Simulation summary

PBE0-D3(BJ)//ωB97X-D3(BJ) predicts that the gas-phase dissociation Ru(OMe) → Ru + OCH3 (remark: not checked against measurements; an atom's spin-orbit lowering may be too small) has a dissociation energy at 0 K of 2.63 eV.